{"formula": "Li4Ca2MgSi2N6", "sg": "C2/m", "case": "As substituting for N (7-fold site), 5.56% As", "xc": "DD-r2SCANH", "calculated widest band gap in the vicinity of the Fermi level [eV]": 4.740, "calculated ε(lowest unoccupied) − ε(highest occupied) [eV]": 4.740}
{"formula": "BeZn5S3Se3", "sg": "Cm", "case": "substitutional As impurity at the S site (As_S) (site 2 of 3), 1 in 9", "xc": "SCAN+rVV10", "calculated widest band gap in the vicinity of the Fermi level [eV]": 1.968, "calculated ε(lowest unoccupied) − ε(highest occupied) [eV]": 0.000}
{"formula": "MgZn3S2Se2", "sg": "R3m", "xc": "HSE", "calculated widest band gap in the vicinity of the Fermi level [eV]": 2.647, "calculated ε(lowest unoccupied) − ε(highest occupied) [eV]": 2.647}
{"formula": "ordered In0.875Ga0.125P", "sg": "Cm", "case": "substitutional As impurity at the P site (As_P) (site 5 of 8), 1 in 16", "xc": "LDA", "calculated widest band gap in the vicinity of the Fermi level [eV]": 0.345, "calculated ε(lowest unoccupied) − ε(highest occupied) [eV]": 0.345}